Computed values

[PBEsol] Rh3PdPt2O6 in C2/m: longitudinal wave speed cL in a polycrystal = 5.342 km/s, transverse wave speed cT in a polycrystalline solid = 2.414 km/s, Debye temperature derived from elastic moduli = 356.9 K
[PBEsol] MnNi₄ in Immm: longitudinal wave speed cL in a polycrystal = 5.665 km/s, transverse wave speed cT in a polycrystalline solid = 3.248 km/s, Debye temperature derived from elastic moduli = 488.5 K
[PBEsol] Ti₂TaAl₃ in Pmmm: longitudinal wave speed cL in a polycrystal = 6.175 km/s, transverse wave speed cT in a polycrystalline solid = 3.511 km/s, Debye temperature derived from elastic moduli = 461.6 K
[PBEsol] KNaAl₂Po₃Te in C2: longitudinal wave speed cL in a polycrystal = 2.560 km/s, transverse wave speed cT in a polycrystalline solid = 1.441 km/s, Debye temperature derived from elastic moduli = 151.4 K
[PBEsol] Ga2AlSbAs2 in Cm: longitudinal wave speed cL in a polycrystal = 4.794 km/s, transverse wave speed cT in a polycrystalline solid = 2.753 km/s, Debye temperature derived from elastic moduli = 312.7 K
[SevenNet-l3i5 (machine-learned potential)] Ba2ScTiO6 in Fm-3m: longitudinal wave speed cL in a polycrystal = 6.573 km/s, transverse wave speed cT in a polycrystalline solid = 3.605 km/s, Debye temperature derived from elastic moduli = 496.5 K
[MACE-MPA-0 (machine-learned potential)] ZrPtNi₄ in F4̄3m: longitudinal wave speed cL in a polycrystal = 5.666 km/s, transverse wave speed cT in a polycrystalline solid = 3.003 km/s, Debye temperature derived from elastic moduli = 423.2 K
[r2SCAN] BaSrCa3Te5 in Cm: longitudinal wave speed cL in a polycrystal = 3.819 km/s, transverse wave speed cT in a polycrystalline solid = 2.235 km/s, Debye temperature derived from elastic moduli = 223.9 K
[BEEF-vdW] HfCo3B in Pm-3m: longitudinal wave speed cL in a polycrystal = 5.785 km/s, transverse wave speed cT in a polycrystalline solid = 3.155 km/s, Debye temperature derived from elastic moduli = 464.1 K
[PBEsol] YScGa₂O₄Se₂ in I4mm: longitudinal wave speed cL in a polycrystal = 5.785 km/s, transverse wave speed cT in a polycrystalline solid = 3.078 km/s, Debye temperature derived from elastic moduli = 409.9 K
[PBEsol] Ca₂Cu₄Se₃S in Cm: longitudinal wave speed cL in a polycrystal = 4.391 km/s, transverse wave speed cT in a polycrystalline solid = 2.016 km/s, Debye temperature derived from elastic moduli = 256.8 K
[PBEsol] ordered Zr₀.₂₅Ti₁.₇₅N in Imm2: longitudinal wave speed cL in a polycrystal = 8.358 km/s, transverse wave speed cT in a polycrystalline solid = 4.747 km/s, Debye temperature derived from elastic moduli = 676.9 K
[HSE06] LaYRu₂Ge₂Si₄ in Amm2: longitudinal wave speed cL in a polycrystal = 5.655 km/s, transverse wave speed cT in a polycrystalline solid = 3.050 km/s, Debye temperature derived from elastic moduli = 387.2 K
[PBEsol] BaCaMg₆La₄ in I4/mmm: longitudinal wave speed cL in a polycrystal = 3.741 km/s, transverse wave speed cT in a polycrystalline solid = 2.177 km/s, Debye temperature derived from elastic moduli = 228.0 K
[PBEsol] Rb3K3TeS2Se3 in R3: longitudinal wave speed cL in a polycrystal = 2.860 km/s, transverse wave speed cT in a polycrystalline solid = 1.497 km/s, Debye temperature derived from elastic moduli = 151.6 K
[PBEsol] Y₆LuScO₂ in Fm3̄m: longitudinal wave speed cL in a polycrystal = 4.348 km/s, transverse wave speed cT in a polycrystalline solid = 2.257 km/s, Debye temperature derived from elastic moduli = 266.8 K
[PBEsol] Ca₆Sn₂O in Fm3̄m: longitudinal wave speed cL in a polycrystal = 5.138 km/s, transverse wave speed cT in a polycrystalline solid = 3.254 km/s, Debye temperature derived from elastic moduli = 361.0 K
[PET-OMAD-S (machine-learned potential)] L12 Pd₃Sn: longitudinal wave speed cL in a polycrystal = 4.678 km/s, transverse wave speed cT in a polycrystalline solid = 2.340 km/s, Debye temperature derived from elastic moduli = 312.3 K
[PET-OMat-S (machine-learned potential)] KLi₂Sb in Fm3̄m: longitudinal wave speed cL in a polycrystal = 3.649 km/s, transverse wave speed cT in a polycrystalline solid = 1.996 km/s, Debye temperature derived from elastic moduli = 231.5 K
[PET-OMAD-S (machine-learned potential)] BaCaAuP in F4̄3m: longitudinal wave speed cL in a polycrystal = 3.325 km/s, transverse wave speed cT in a polycrystalline solid = 1.650 km/s, Debye temperature derived from elastic moduli = 186.9 K
[PBEsol] BeZn3Te2S2 in C2: longitudinal wave speed cL in a polycrystal = 4.671 km/s, transverse wave speed cT in a polycrystalline solid = 2.567 km/s, Debye temperature derived from elastic moduli = 305.5 K
[PBEsol] SrMnCoAs₂ in F222: longitudinal wave speed cL in a polycrystal = 4.350 km/s, transverse wave speed cT in a polycrystalline solid = 2.353 km/s, Debye temperature derived from elastic moduli = 299.4 K
[PBEsol] Mg₂SiGeN₄ in Pc: longitudinal wave speed cL in a polycrystal = 8.738 km/s, transverse wave speed cT in a polycrystalline solid = 4.947 km/s, Debye temperature derived from elastic moduli = 731.9 K
[PBEsol] Al2Ga2SbAs3 in Pmm2: longitudinal wave speed cL in a polycrystal = 4.986 km/s, transverse wave speed cT in a polycrystalline solid = 2.842 km/s, Debye temperature derived from elastic moduli = 325.1 K
[GFN1-xTB (tight binding)] Cu₇Ga in Fm3̄m: longitudinal wave speed cL in a polycrystal = 3.576 km/s, transverse wave speed cT in a polycrystalline solid = 1.621 km/s, Debye temperature derived from elastic moduli = 223.4 K
[PET-OMAD-S (machine-learned potential)] CuGaSn in F4̄3m: longitudinal wave speed cL in a polycrystal = 3.541 km/s, transverse wave speed cT in a polycrystalline solid = 1.438 km/s, Debye temperature derived from elastic moduli = 182.7 K
[rVV10] ordered Sn₀.₇₅Ge₀.₂₅Se in Cm: longitudinal wave speed cL in a polycrystal = 2.298 km/s, transverse wave speed cT in a polycrystalline solid = 1.105 km/s, Debye temperature derived from elastic moduli = 115.8 K
[PBEsol] Li₃LuSc₂Te₆ in P3̄1m: longitudinal wave speed cL in a polycrystal = 3.570 km/s, transverse wave speed cT in a polycrystalline solid = 2.153 km/s, Debye temperature derived from elastic moduli = 241.6 K
[PBEsol] CuInAl₄O₈ in F4̄3m: longitudinal wave speed cL in a polycrystal = 7.306 km/s, transverse wave speed cT in a polycrystalline solid = 3.364 km/s, Debye temperature derived from elastic moduli = 524.7 K
[LDA] TiMnRhSn in F4̄3m: longitudinal wave speed cL in a polycrystal = 6.045 km/s, transverse wave speed cT in a polycrystalline solid = 3.196 km/s, Debye temperature derived from elastic moduli = 440.2 K
[PBEsol] Hf₂VTiN₄ in Pmm2: longitudinal wave speed cL in a polycrystal = 6.777 km/s, transverse wave speed cT in a polycrystalline solid = 3.857 km/s, Debye temperature derived from elastic moduli = 587.4 K
[PBEsol] LiCuInAlTeS₃ in P1: longitudinal wave speed cL in a polycrystal = 4.483 km/s, transverse wave speed cT in a polycrystalline solid = 2.305 km/s, Debye temperature derived from elastic moduli = 274.2 K